Relaxed structures from a DFT study of S on N's site at the threading edge (a-type) dislocation in AlN (P63mc)

They can include metastable forms and reference structures, such as a clean host or a free molecule. Learned potentials proposed many of the starting structures, and made any amorphous part.

The defect in the dipole's cell (Al340N339S, charge -1), relaxed in r2SCAN:
680
Lattice="26.4386 0 -0.0002 1.6211 26.9622 -0.0001 0 0 9.9566" pbc="T T T"
N 8.976 9.049 1.823
N 22.188 16.209 1.813
N 19.277 16.394 1.842
N 20.84 18.975 1.795
N 23.536 19.034 1.828
N 17.974 19.3 1.84
N 18.93 0.171 1.911
N 22.221 0.167 1.901
N 15.599 0.345 1.902
N 25.526 0.283 1.9
N 2.405 0.451 1.899
N 12.282 0.549 1.903
N 5.713 0.612 1.9
N 8.994 0.665 1.902
N 20.579 2.809 1.9
N 23.821 2.839 1.898
N 17.332 2.879 1.902
N 0.66 2.954 1.899
N 3.976 3.123 1.9
N 14.031 3.054 1.902
N 7.332 3.316 1.904
N 10.679 3.281 1.904
N 19.014 5.5 1.894
N 22.192 5.474 1.893
N 25.384 5.529 1.894
N 15.811 5.61 1.9
N 2.175 5.662 1.9
N 12.531 5.825 1.907
N 5.474 5.881 1.908
N 8.986 6.239 1.935
N 20.658 8.174 1.881
N 23.722 8.183 1.882
N 17.613 8.257 1.882
N 26.775 8.285 1.883
N 14.621 8.431 1.881
N 3.333 8.476 1.881
N 11.743 8.711 1.859
N 6.2 8.765 1.857
N 19.202 10.93 1.869
N 22.186 10.875 1.868
N 25.171 10.944 1.872
N 1.678 11.131 1.877
N 16.258 11.099 1.874
N 13.358 11.34 1.871
N 4.58 11.38 1.872
N 7.479 11.615 1.859
N 10.472 11.599 1.859
N 20.704 13.588 1.851
N 23.662 13.594 1.854
N 17.78 13.763 1.863
N 26.581 13.789 1.87
N 3.05 14.03 1.875
N 14.877 14.001 1.871
N 5.979 14.232 1.872
N 11.96 14.216 1.87
N 8.972 14.295 1.87
N 25.071 16.427 1.856
N 1.526 16.69 1.873
N 16.388 16.663 1.862
N 4.47 16.878 1.876
N 13.459 16.868 1.873
N 7.463 16.973 1.877
N 10.473 16.971 1.875
N 26.365 19.34 1.865
N 2.889 19.518 1.878
N 15.033 19.517 1.874
N 5.915 19.63 1.881
N 12.018 19.634 1.88
N 8.969 19.671 1.882
N 24.254 21.868 1.903
N 16.883 22.092 1.893
N 27.491 22.084 1.895
N 4.233 22.231 1.89
N 7.397 22.317 1.89
N 10.549 22.327 1.89
N 13.7 22.256 1.889
N 22.216 24.455 1.914
N 18.802 24.597 1.906
N 25.592 24.571 1.903
N 2.473 24.754 1.897
N 15.469 24.802 1.902
N 5.743 24.902 1.896
N 12.207 24.945 1.897
N 8.98 24.976 1.896
S 20.515 21.691 2.065
Al 20.693 15.364 2.444
Al 22.157 17.959 2.402
Al 19.369 18.194 2.405
Al 18.945 1.985 2.481
Al 22.206 1.97 2.478
Al 15.648 2.145 2.479
Al 25.483 2.075 2.479
Al 2.35 2.238 2.479
Al 5.681 2.412 2.479
Al 12.322 2.352 2.48
Al 8.999 2.477 2.479
Al 20.596 4.609 2.479
Al 23.798 4.635 2.479
Al 0.587 4.743 2.481
Al 17.39 4.679 2.48
Al 14.134 4.845 2.483
Al 3.863 4.907 2.483
Al 7.234 5.108 2.499
Al 10.793 5.068 2.506
Al 19.108 7.298 2.48
Al 22.191 7.271 2.479
Al 25.28 7.324 2.481
Al 16.052 7.406 2.483
Al 1.907 7.45 2.485
Al 4.899 7.641 2.487
Al 13.056 7.593 2.486
Al 7.707 7.942 2.498
Al 10.218 7.902 2.491
Al 20.679 9.968 2.473
Al 23.696 9.976 2.475
Al 17.682 10.055 2.476
Al 26.697 10.08 2.478
Al 14.73 10.232 2.477
Al 3.21 10.272 2.48
Al 6.107 10.535 2.477
Al 11.83 10.492 2.475
Al 8.972 10.747 2.475
Al 19.201 12.718 2.465
Al 22.184 12.659 2.463
Al 25.166 12.73 2.47
Al 1.662 12.928 2.475
Al 16.266 12.898 2.47
Al 13.358 13.132 2.473
Al 4.572 13.166 2.477
Al 7.49 13.364 2.48
Al 10.45 13.351 2.479
Al 23.668 15.365 2.454
Al 17.774 15.556 2.457
Al 26.583 15.58 2.469
Al 3.048 15.823 2.476
Al 14.872 15.796 2.468
Al 5.988 16.005 2.479
Al 11.944 15.992 2.477
Al 8.968 16.065 2.479
Al 25.02 18.208 2.458
Al 1.455 18.486 2.472
Al 16.453 18.452 2.458
Al 4.428 18.662 2.477
Al 13.498 18.653 2.473
Al 7.451 18.753 2.478
Al 10.486 18.751 2.477
Al 22.868 20.652 2.476
Al 18.303 20.998 2.489
Al 25.962 21.095 2.464
Al 2.686 21.294 2.472
Al 15.23 21.295 2.462
Al 5.836 21.412 2.475
Al 12.104 21.417 2.474
Al 8.974 21.454 2.475
Al 23.963 23.648 2.473
Al 20.476 23.846 2.537
Al 17.075 23.879 2.471
Al 27.304 23.857 2.473
Al 4.142 24.012 2.474
Al 13.802 24.041 2.474
Al 7.376 24.104 2.475
Al 10.584 24.116 2.475
Al 22.214 26.277 2.475
Al 18.84 26.411 2.468
Al 25.522 26.363 2.478
Al 2.404 26.536 2.477
Al 15.522 26.598 2.477
Al 5.709 26.691 2.476
Al 12.236 26.742 2.477
Al 8.982 26.773 2.476
N 7.679 7.843 4.347
N 10.251 7.817 4.346
N 8.969 10.716 4.332
N 22.185 12.638 4.349
N 20.68 15.329 4.327
N 23.687 15.331 4.334
N 17.753 15.535 4.345
N 22.196 17.889 4.27
N 19.316 18.17 4.297
N 25.034 18.179 4.332
N 22.868 20.68 4.34
N 18.943 2.008 4.393
N 22.203 1.986 4.391
N 25.483 2.101 4.388
N 15.643 2.179 4.39
N 2.351 2.268 4.388
N 5.684 2.439 4.393
N 12.315 2.382 4.394
N 8.998 2.5 4.394
N 20.598 4.621 4.383
N 23.797 4.647 4.383
N 17.393 4.694 4.386
N 0.584 4.761 4.384
N 3.858 4.928 4.389
N 14.135 4.867 4.389
N 7.243 5.136 4.397
N 10.769 5.105 4.396
N 19.112 7.294 4.372
N 22.192 7.269 4.372
N 25.276 7.322 4.372
N 1.893 7.441 4.371
N 16.064 7.396 4.371
N 4.867 7.614 4.365
N 13.085 7.569 4.366
N 17.675 10.037 4.364
N 20.677 9.954 4.362
N 23.699 9.963 4.363
N 26.704 10.063 4.366
N 14.723 10.21 4.366
N 3.217 10.25 4.367
N 6.111 10.504 4.356
N 11.824 10.463 4.357
N 19.187 12.694 4.351
N 25.182 12.706 4.355
N 1.68 12.903 4.363
N 16.248 12.875 4.359
N 4.588 13.142 4.363
N 13.341 13.108 4.361
N 7.496 13.342 4.354
N 10.439 13.329 4.354
N 26.603 15.554 4.355
N 3.064 15.801 4.365
N 14.856 15.777 4.359
N 5.997 15.989 4.364
N 11.932 15.975 4.361
N 8.967 16.051 4.362
N 1.462 18.468 4.365
N 16.452 18.452 4.35
N 13.493 18.643 4.366
N 4.433 18.652 4.37
N 7.452 18.748 4.37
N 10.484 18.744 4.369
N 18.369 21.095 4.382
N 25.96 21.103 4.376
N 2.684 21.3 4.38
N 15.233 21.302 4.367
N 5.836 21.419 4.379
N 12.104 21.421 4.377
N 8.974 21.46 4.378
N 23.942 23.679 4.395
N 20.406 23.767 4.45
N 17.065 23.913 4.388
N 27.299 23.884 4.388
N 4.142 24.034 4.385
N 7.377 24.122 4.384
N 10.584 24.131 4.384
N 13.799 24.059 4.386
N 22.189 26.279 4.4
N 25.518 26.393 4.392
N 18.834 26.454 4.385
N 2.405 26.568 4.388
N 15.516 26.633 4.392
N 5.712 26.719 4.389
N 8.983 26.795 4.389
N 12.233 26.765 4.39
Al 12.542 5.835 4.944
Al 5.457 5.889 4.942
Al 8.978 6.297 4.864
Al 8.974 8.991 4.945
Al 22.184 16.199 4.946
Al 19.283 16.395 4.941
Al 25.068 16.414 4.95
Al 23.488 19.016 4.913
Al 24.21 21.843 4.925
Al 18.923 0.198 4.968
Al 22.212 0.179 4.97
Al 25.523 0.307 4.967
Al 15.594 0.384 4.971
Al 2.403 0.477 4.967
Al 5.713 0.633 4.965
Al 12.278 0.574 4.966
Al 8.993 0.683 4.964
Al 20.579 2.827 4.967
Al 17.331 2.902 4.966
Al 23.82 2.856 4.966
Al 0.658 2.977 4.965
Al 3.972 3.148 4.963
Al 14.029 3.082 4.964
Al 7.33 3.339 4.957
Al 10.677 3.31 4.957
Al 19.019 5.511 4.963
Al 22.193 5.485 4.964
Al 25.378 5.541 4.963
Al 15.821 5.622 4.96
Al 2.162 5.674 4.959
Al 20.659 8.175 4.964
Al 23.721 8.184 4.964
Al 17.617 8.254 4.965
Al 26.77 8.281 4.966
Al 14.628 8.419 4.966
Al 3.324 8.463 4.967
Al 6.204 8.729 4.959
Al 11.741 8.681 4.958
Al 19.197 10.923 4.961
Al 22.185 10.871 4.961
Al 25.175 10.936 4.964
Al 1.684 11.116 4.965
Al 16.251 11.088 4.963
Al 13.348 11.32 4.963
Al 4.59 11.358 4.965
Al 7.489 11.587 4.964
Al 10.459 11.571 4.963
Al 20.698 13.582 4.952
Al 23.666 13.585 4.958
Al 17.773 13.756 4.956
Al 26.59 13.774 4.96
Al 3.062 14.011 4.964
Al 14.866 13.984 4.96
Al 5.99 14.213 4.967
Al 11.948 14.197 4.964
Al 8.971 14.28 4.965
Al 1.528 16.672 4.962
Al 16.389 16.653 4.955
Al 4.474 16.863 4.968
Al 13.454 16.85 4.964
Al 7.465 16.963 4.968
Al 10.471 16.959 4.967
Al 20.859 18.866 4.969
Al 18.014 19.287 4.965
Al 26.334 19.318 4.963
Al 2.875 19.507 4.969
Al 15.047 19.503 4.964
Al 5.91 19.625 4.97
Al 12.024 19.625 4.968
Al 8.97 19.666 4.969
Al 19.928 22.017 5.031
Al 16.849 22.114 4.97
Al 27.47 22.086 4.959
Al 4.224 22.238 4.967
Al 7.395 22.324 4.968
Al 10.552 22.332 4.967
Al 13.704 22.257 4.966
Al 22.207 24.443 4.991
Al 25.578 24.585 4.968
Al 18.75 24.675 5.003
Al 2.465 24.774 4.968
Al 15.46 24.83 4.97
Al 5.741 24.919 4.967
Al 8.98 24.99 4.967
Al 12.207 24.959 4.967
N 20.83 19.038 6.738
N 11.743 8.713 6.838
N 6.2 8.765 6.836
N 8.976 9.049 6.801
N 19.203 10.934 6.848
N 22.186 10.879 6.847
N 13.359 11.342 6.85
N 7.48 11.615 6.837
N 10.472 11.599 6.837
N 20.705 13.598 6.829
N 23.66 13.602 6.835
N 17.784 13.774 6.841
N 26.582 13.787 6.846
N 14.879 14.004 6.849
N 5.979 14.232 6.85
N 11.96 14.216 6.848
N 8.973 14.295 6.848
N 22.182 16.236 6.807
N 19.284 16.425 6.815
N 25.074 16.42 6.829
N 16.39 16.674 6.842
N 23.552 18.999 6.773
N 17.971 19.328 6.824
N 26.367 19.338 6.85
N 24.294 21.874 6.83
N 19.915 21.972 6.842
N 16.814 22.116 6.849
N 22.205 0.148 6.886
N 18.923 0.169 6.886
N 25.524 0.281 6.879
N 15.594 0.359 6.886
N 2.405 0.452 6.877
N 5.713 0.613 6.878
N 12.278 0.554 6.881
N 8.993 0.667 6.881
N 20.578 2.808 6.878
N 23.817 2.833 6.878
N 17.332 2.88 6.881
N 0.659 2.953 6.877
N 3.975 3.123 6.878
N 14.029 3.058 6.881
N 7.331 3.316 6.882
N 10.678 3.284 6.882
N 19.014 5.501 6.873
N 22.192 5.473 6.871
N 25.382 5.527 6.873
N 15.811 5.611 6.878
N 2.174 5.662 6.878
N 12.53 5.827 6.886
N 5.474 5.881 6.887
N 8.985 6.239 6.913
N 20.658 8.175 6.86
N 23.721 8.184 6.86
N 17.614 8.259 6.861
N 26.774 8.285 6.862
N 14.621 8.433 6.859
N 3.333 8.476 6.859
N 25.17 10.946 6.851
N 1.677 11.13 6.855
N 16.259 11.104 6.852
N 4.58 11.38 6.851
N 3.05 14.029 6.853
N 1.526 16.689 6.852
N 4.47 16.877 6.855
N 13.459 16.868 6.851
N 7.463 16.973 6.855
N 10.474 16.97 6.854
N 2.891 19.518 6.856
N 15.028 19.521 6.851
N 5.915 19.63 6.86
N 12.016 19.634 6.858
N 8.969 19.67 6.86
N 27.503 22.087 6.859
N 4.236 22.232 6.866
N 7.397 22.317 6.867
N 10.545 22.328 6.867
N 13.687 22.256 6.865
N 22.194 24.391 6.901
N 18.74 24.648 6.898
N 25.591 24.566 6.881
N 2.474 24.755 6.874
N 15.451 24.816 6.878
N 5.743 24.902 6.873
N 12.203 24.947 6.875
N 8.979 24.976 6.874
Al 19.202 12.724 7.444
Al 22.182 12.664 7.443
Al 25.164 12.734 7.45
Al 16.27 12.904 7.448
Al 20.688 15.376 7.429
Al 23.664 15.376 7.44
Al 17.782 15.573 7.44
Al 26.584 15.576 7.448
Al 14.876 15.801 7.449
Al 22.142 17.999 7.409
Al 19.36 18.238 7.423
Al 25.03 18.19 7.445
Al 16.457 18.47 7.446
Al 18.336 21.096 7.391
Al 26.001 21.102 7.446
Al 2.694 21.295 7.448
Al 20.381 23.656 7.426
Al 18.946 1.98 7.458
Al 22.198 1.958 7.458
Al 25.481 2.072 7.458
Al 2.35 2.238 7.458
Al 15.647 2.151 7.461
Al 5.681 2.413 7.457
Al 12.321 2.355 7.459
Al 8.999 2.478 7.457
Al 20.596 4.607 7.458
Al 23.796 4.631 7.458
Al 0.586 4.742 7.459
Al 17.391 4.68 7.459
Al 14.133 4.848 7.462
Al 3.863 4.907 7.462
Al 7.234 5.109 7.478
Al 10.792 5.069 7.485
Al 19.108 7.299 7.458
Al 22.191 7.271 7.457
Al 25.279 7.324 7.459
Al 16.052 7.407 7.461
Al 1.907 7.45 7.463
Al 4.899 7.641 7.466
Al 13.056 7.595 7.465
Al 7.707 7.942 7.476
Al 10.218 7.902 7.469
Al 20.679 9.97 7.452
Al 23.695 9.978 7.454
Al 17.682 10.057 7.454
Al 26.696 10.081 7.457
Al 14.732 10.235 7.455
Al 3.21 10.272 7.458
Al 6.107 10.535 7.456
Al 11.831 10.493 7.453
Al 8.972 10.747 7.453
Al 1.662 12.926 7.453
Al 13.36 13.134 7.452
Al 4.572 13.165 7.456
Al 7.49 13.364 7.458
Al 10.45 13.351 7.457
Al 3.048 15.822 7.454
Al 5.988 16.005 7.458
Al 11.944 15.992 7.456
Al 8.968 16.064 7.458
Al 1.461 18.484 7.453
Al 4.429 18.661 7.456
Al 13.497 18.654 7.452
Al 7.451 18.753 7.456
Al 10.485 18.75 7.456
Al 23.093 20.613 7.498
Al 15.218 21.301 7.451
Al 5.838 21.412 7.452
Al 12.098 21.417 7.452
Al 8.973 21.454 7.453
Al 23.966 23.633 7.455
Al 17.049 23.885 7.456
Al 27.308 23.857 7.45
Al 4.143 24.013 7.452
Al 13.795 24.042 7.452
Al 7.375 24.104 7.453
Al 10.582 24.116 7.453
Al 22.183 26.231 7.46
Al 18.837 26.416 7.475
Al 25.518 26.358 7.455
Al 2.404 26.537 7.455
Al 15.518 26.606 7.457
Al 5.709 26.692 7.454
Al 12.234 26.744 7.455
Al 8.982 26.773 7.454
N 1.892 7.442 9.349
N 16.065 7.395 9.35
N 4.867 7.614 9.344
N 13.085 7.567 9.344
N 7.679 7.843 9.325
N 10.251 7.817 9.324
N 17.676 10.037 9.342
N 20.677 9.955 9.34
N 23.698 9.965 9.341
N 26.702 10.065 9.344
N 14.723 10.209 9.343
N 3.216 10.25 9.345
N 6.111 10.504 9.334
N 11.824 10.462 9.335
N 8.97 10.716 9.31
N 22.183 12.642 9.327
N 19.189 12.696 9.329
N 25.176 12.715 9.334
N 1.679 12.902 9.342
N 16.248 12.873 9.337
N 4.587 13.142 9.342
N 13.341 13.108 9.34
N 7.496 13.342 9.332
N 10.439 13.328 9.332
N 20.677 15.338 9.305
N 23.67 15.356 9.314
N 17.753 15.529 9.324
N 26.601 15.552 9.334
N 3.064 15.801 9.343
N 14.855 15.776 9.338
N 5.997 15.989 9.342
N 11.931 15.974 9.34
N 8.967 16.051 9.341
N 22.137 17.975 9.264
N 19.291 18.149 9.287
N 25.036 18.17 9.319
N 1.467 18.466 9.342
N 16.433 18.45 9.333
N 13.486 18.642 9.345
N 4.435 18.652 9.348
N 7.452 18.747 9.349
N 10.481 18.744 9.348
N 23.117 20.689 9.285
N 18.258 21.105 9.294
N 20.432 23.597 9.343
N 18.942 1.996 9.371
N 22.199 1.979 9.368
N 25.484 2.102 9.366
N 15.649 2.164 9.373
N 2.352 2.269 9.367
N 5.684 2.44 9.372
N 12.316 2.38 9.374
N 8.998 2.501 9.372
N 20.597 4.617 9.362
N 23.796 4.645 9.361
N 17.394 4.69 9.364
N 0.583 4.761 9.362
N 3.858 4.929 9.367
N 14.138 4.863 9.369
N 7.244 5.136 9.375
N 10.77 5.104 9.375
N 19.113 7.293 9.35
N 22.192 7.269 9.35
N 25.275 7.322 9.35
N 26.034 21.119 9.359
N 2.705 21.303 9.358
N 15.206 21.307 9.362
N 5.841 21.419 9.357
N 12.095 21.423 9.356
N 8.973 21.46 9.357
N 23.971 23.675 9.378
N 17.054 23.909 9.376
N 27.312 23.89 9.366
N 4.146 24.036 9.364
N 7.378 24.122 9.363
N 10.583 24.132 9.363
N 13.795 24.062 9.365
N 22.179 26.248 9.378
N 18.853 26.404 9.389
N 25.522 26.396 9.369
N 2.408 26.572 9.366
N 15.516 26.63 9.372
N 5.713 26.72 9.367
N 8.983 26.796 9.367
N 12.233 26.766 9.368
Al 20.145 21.596 9.483
Al 8.978 6.297 9.843
Al 18.926 0.181 9.946
Al 22.207 0.166 9.939
Al 25.525 0.309 9.944
Al 15.605 0.357 9.945
Al 2.404 0.479 9.945
Al 5.713 0.634 9.943
Al 12.28 0.572 9.944
Al 8.994 0.684 9.943
Al 20.578 2.822 9.944
Al 17.333 2.896 9.944
Al 23.818 2.853 9.942
Al 0.658 2.978 9.943
Al 3.972 3.149 9.941
Al 14.034 3.074 9.942
Al 7.331 3.339 9.936
Al 10.678 3.309 9.936
Al 19.019 5.509 9.942
Al 22.192 5.484 9.942
Al 25.377 5.54 9.941
Al 15.822 5.62 9.938
Al 2.162 5.675 9.937
Al 12.543 5.832 9.922
Al 5.457 5.889 9.92
Al 20.659 8.175 9.942
Al 23.72 8.185 9.942
Al 17.618 8.254 9.943
Al 26.769 8.283 9.944
Al 14.629 8.418 9.944
Al 3.324 8.463 9.945
Al 6.204 8.729 9.937
Al 11.741 8.679 9.936
Al 8.974 8.991 9.924
Al 19.198 10.925 9.939
Al 22.185 10.875 9.939
Al 25.172 10.941 9.941
Al 1.684 11.116 9.944
Al 16.251 11.086 9.94
Al 13.348 11.32 9.941
Al 4.59 11.358 9.944
Al 7.489 11.587 9.942
Al 10.46 11.571 9.941
Al 20.699 13.592 9.93
Al 23.658 13.602 9.933
Al 17.773 13.756 9.933
Al 26.589 13.774 9.94
Al 3.061 14.01 9.943
Al 14.867 13.984 9.937
Al 5.99 14.213 9.945
Al 11.948 14.196 9.942
Al 8.971 14.28 9.943
Al 22.16 16.261 9.907
Al 19.284 16.411 9.917
Al 25.067 16.412 9.933
Al 1.527 16.672 9.94
Al 16.393 16.654 9.928
Al 4.474 16.862 9.946
Al 13.455 16.851 9.941
Al 7.465 16.962 9.946
Al 10.471 16.958 9.945
Al 23.492 19.019 9.917
Al 20.794 19.141 9.905
Al 18.011 19.313 9.897
Al 26.34 19.323 9.936
Al 2.879 19.507 9.948
Al 15.039 19.505 9.941
Al 5.912 19.625 9.948
Al 12.02 19.626 9.946
Al 8.969 19.667 9.947
Al 24.309 21.861 9.947
Al 16.851 22.106 9.932
Al 4.235 22.24 9.948
Al 7.397 22.325 9.947
Al 10.548 22.333 9.946
Al 13.693 22.261 9.945
Al 22.182 24.385 9.928
Al 18.812 24.558 9.932
Al 25.588 24.593 9.944
Al 2.471 24.78 9.946
Al 15.464 24.826 9.946
Al 5.743 24.921 9.946
Al 8.981 24.991 9.945
Al 12.207 24.96 9.945
Al 27.508 22.096 9.95
